DFT results

1. RbMgH2F [P4/mmm]: DFT (LDA) enthalpy of formation -1.42 eV per atom
2. BiLaMg₂O₆ [R3̄]: HISS (remark: without LO-TO splitting) top zone-centre optical mode 695 cm-1
3. magnesium indium selenide [I4̄]: DFT (r2SCAN) enthalpy of formation -0.93 eV per atom
4. NbSe2H [R3m]: HSE06+D3 calculated bandgap 2.02 eV
5. BiBrCa₄Te₂ [I4/mmm], at 2 GPa: DFT (LDA) lowest Γ-point phonon frequency excluding acoustic modes (imaginary reported as negative) 53.04 cm-1
6. S₆Sn₂Ti [C2/m], on the lattice of Sn2TiSe6: r2SCAN+rVV10 (remark: without LO-TO splitting) top zone-centre optical mode 318 cm-1
7. NiPtRu₄ [Cmmm]: DFT (PBEsol) electronic density of states near the Fermi level (within about 0.2 eV) 0.977 states/eV per atom, G_H 169.8 GPa, VRH Young's modulus 428.9 GPa, ν (Hill average) 0.263, v_L (polycrystal) 6.195 km s⁻¹, aggregate shear-wave velocity V_S 3.513 km s⁻¹
8. ordered Cd₀.₈Hg₀.₂Se₀.₂Te₀.₈ [I4̄], +2.4% uniaxial strain along [110]: r2SCAN0+SOC calculated min. direct gap 1.731 eV, ΔE vs. the undeformed cell 2.140 meV atom⁻¹, σ_uniaxial (tensile > 0) 0.875 GPa
9. GeK₂MgO₄ [I4̄]: r2SCAN+D3(BJ) harmonic mean of the directional hole effective masses 3.484 m₀
10. AgAsIn₂Se₂ [I4̄m2], on the lattice of AgIn2PSe2: HSE12s calculated bandgap 0.76 eV
11. K2PbSe2 [P-3m1]: DFT (PBEsol) (remark: without LO-TO splitting) top zone-centre optical mode 166 cm-1
12. Ti2IrAl5 [C222]: DFT (r2SCAN) enthalpy of formation -0.53 eV per atom
13. CGe₄Sn₃ [P3m1], +1% uniaxial strain along [0001]: PET-OMAD-S (machine-learned potential) ΔE vs. the undeformed cell 0.891 meV atom⁻¹, σ_uniaxial (tensile > 0) 1.154 GPa
14. GeLa₃PTe₂Y [Pm]: PET-OMat-S (machine-learned potential) aggregate shear-wave velocity V_S 2.378 km s⁻¹, Θ_D (elastic) 252.0 K
15. Rb2LuGaBr3Cl3 [P1]: hybrid DFT (HSE06) (remark: doubtful: the cell and its end members may not have kept one structure) enthalpy of mixing ΔH_mix from the R3̄ end members Rb₂LuGaBr₆ and Rb₂LuGaCl₆ -3.115 meV atom⁻¹
16. As₂Ga₄NSb [I4̄2m], at 1.5 GPa: DFT (r2SCAN) lowest Γ-point phonon frequency excluding acoustic modes (imaginary reported as negative) 84.30 cm-1
17. Ti₂ZnZr₃ [P4/mmm]: DFT (LDA) enthalpy of formation -0.06 eV per atom
18. AlAs₃BGa [P3m1]: SCAN electron band mass 0.12 m₀
19. Pb₃SeTe₃Zn [Cm]: DFT (PBEsol) lowest Γ-point phonon frequency excluding acoustic modes (imaginary reported as negative) 27.77 cm-1
20. F₃HLi₄ [Pm3̄m]: hybrid DFT (HSE06) electron band mass 1.20 m₀
21. BaSb₂SrZn [Cmc2₁]: DFT (r2SCAN) density ρ 5.199 g/cm3, average nearest-neighbor distance 3.038 Å, length of lattice vector a 4.736 Å, lattice parameter b 18.23 Å, c-axis lattice parameter 7.900 Å, avg. 1NN shell distance (Sb site) 3.175 Å
22. CdSeTe₂Zn₂ [P2]: DFT (PBEsol) G_H 25.03 GPa, VRH Young's modulus 65.47 GPa, ν (Hill average) 0.308, v_L (polycrystal) 3.758 km s⁻¹, aggregate shear-wave velocity V_S 1.979 km s⁻¹
23. SiTi₅ [Cmmm]: DFT (LDA) electronic density of states near the Fermi level (within about 0.2 eV) 1.264 states/eV per atom
24. KNb₃O₉Rb₂ [P3m1]: PET-MAD-S 1.6 (machine-learned potential) bulk modulus B 95 GPa